Computed values

Compound, Space group, Case, Functional, Remark, Result, measured
LiO3(0 1 0), Imm2, d_slab = 9.9 Å, GGA-PBEsol, doubtful, work function 6.31 eV, -
ordered AlAs0.25Sb0.75, P3m1, -, HSE06, -, volume 27.7 Å³ per atom, -
Na3MoO3F3, R3, "neutral Na vacancy (site 2 of 3), 30-atom cell", r²SCAN, -, net spin moment of the cell 1 μB; largest spin moment on one atom 0.170 μB, -
SnZnSr, P63/mmc, "substitutional Al on the Zn site, 1 in every 8 substituted", vdW-DF2, -, density of states within about 0.4 eV of the Fermi level 0.354 states/eV per atom, -
La3YN4, Pm-3m, -, MS-B86bl, doubtful: the cell and its end members may not have kept one structure, energy of mixing from LaN and YN in the Fm-3m structure 56.62 meV/atom, -
SrMgPd2, R-3m, -, r²SCAN, -, volume 23.2 Å³ per atom, -
PdMoHf4(1 1 0), P4/mmm, d_slab = 4.7 Å, GGA-PBEsol, doubtful, density of states within about 0.2 eV of the Fermi level 1.153 states/eV per atom, -
Bi3Pu4Sb, Pm-3m, -, PBEsol+SOC, -, magnetic moment 2.37 μB per atom, -
Sn3InCuAu, P3m1, "neutral Au monovacancy (next to 1 Au, 1 Cu and 6 Sn), 36 atoms/cell", r²SCAN+SOC, -, density of states within about 0.4 eV of the Fermi level 0.376 states/eV per atom, -
MnCuGa, P63/mmc, "(11-20) surface, 8.2 Å film", HSE06, -, density of states within about 0.2 eV of the Fermi level 0.316 states/eV per atom; spin polarisation near the Fermi level -33.30 %; largest spin moment on one atom 4.347 μB, -
Mg5Pd4Sn, P4/mmm, "Al substituting for Mg (site 3 of 3), 1 in 20", r²SCAN, -, density of states within about 0.4 eV of the Fermi level 0.302 states/eV per atom, -
KCNSe, P21/c, "Cs substituting for K, 1 in 8", r²SCAN+D3(BJ), doubtful: the cell isn't fully relaxed, substitution energy -0.02 eV, -
AlGa4Y, Pmma, -, GGA-PBEsol, -, lattice constant a 6.017 Å; lattice constant b 4.143 Å; lattice constant c 8.737 Å, -
ordered Si0.5Sn0.5, I-4, "substitutional Pb on the Si site (next to 4 Si), 1 in every 15 substituted", r²SCAN+rVV10, doubtful: it includes the strain energy of another functional's geometry, substitution energy 0.81 eV, -
LaIn2BiSe4, P2/m, "As substituting for Se (next to 2 Bi, 3 In and 1 La), 1 in 16", r²SCAN, doubtful, net spin moment of the cell 0.333 μB; largest spin moment on one atom 0.091 μB, -
Al3Cu2NiZr3, P-62m, -, r²SCAN, -, density of states within about 0.2 eV of the Fermi level 0.456 states/eV per atom, -
Pt4RhPdTa6, I4/mmm, -, LAK, -, density of states within about 0.4 eV of the Fermi level 0.554 states/eV per atom, -
ordered Mg0.5Cd0.5S, P-4m2, "neutral S monovacancy, 32-atom simulation cell, with respect to the elemental phases", HSE06, doubtful: it includes the strain energy of another functional's geometry, formation energy 3.48 eV, -
HfGaCr3Se8, R3m, "neutral interstitial H atom, 26 atoms/cell", N12-SX, "doubtful: the moment doesn't fit the electron count, so bands are partly filled on this k-mesh", computed widest gap near the Fermi level 0.330 eV; computed gap between filled and empty levels 0.000 eV; net spin moment of the cell 17.75 μB; largest spin moment on one atom 2.831 μB, -
Hf4S4Se3Te, P3m1, "As substituting for S (site 1 of 4), 1 in 12", vdW-DF3-opt1, doubtful: it includes the strain energy of another functional's geometry, substitution energy 2.43 eV, -
GaFe4Ti3, P4/mmm, "neutral Fe monovacancy (8-fold site), 32 atoms/cell", GGA-PBEsol, doubtful: a label or description may not fit the structure that was computed, density of states within about 0.4 eV of the Fermi level 0.551 states/eV per atom, -
SnPd5Te2, I4/mmm, -, r²SCAN+D3(BJ)-ATM+SOC, -, density of states within about 0.2 eV of the Fermi level 0.389 states/eV per atom, -
CsO, Cmce, "substitutional P on the O site, 1 in every 16 substituted", DD-RSH-CAM, -, computed widest gap near the Fermi level 2.865 eV; computed gap between filled and empty levels 2.865 eV; net spin moment of the cell 1 μB; largest spin moment on one atom 0.189 μB, -
Pd2Mo3N(0 0 1), P4132, d_slab = 10.2 Å, HSE06, -, density of states within about 0.2 eV of the Fermi level 0.447 states/eV per atom, -
Ir3Rh, -, "(111) film, about 9 Å thick, with Co for the outermost Rh", r²SCAN, doubtful, magnetic moment 0.27 μB per atom, -
MnGa2O4, Fd-3m, -, r²SCAN, not the ground state, magnetic moment 0.71 μB per atom, -
HfZr2N, Immm, "(010) surface, 6.6 Å film", r²SCAN+SOC, -, surface energy 1.82 J/m², -
RuMoV6, P4/mmm, "substitutional Mn on the vanadium site (site 1 of 3), 1 in every 24 substituted", GGA-PBEsol, -, density of states within about 0.4 eV of the Fermi level 0.888 states/eV per atom, -
HgCd2S2Se(1 0 0), Cmc21, d_slab = 18.9 Å, HSE06, -, computed smallest direct gap 1.725 eV, -
WO3, Pbcm, -, LDA, -, computed widest gap near the Fermi level 1.294 eV; computed gap between filled and empty levels 1.294 eV, WO3 (P21/c): band gap 2.6 eV (bulk)
ZrY2N3(10-10), P-3m1, d_slab = 11.6 Å, r²SCAN+SOC, -, computed band gap 0.00 eV, -
MoTiSiC3, P3m1, "neutral Mo monovacancy (site 2 of 2), 48 atoms/cell", LDA, -, density of states within about 0.4 eV of the Fermi level 0.282 states/eV per atom, -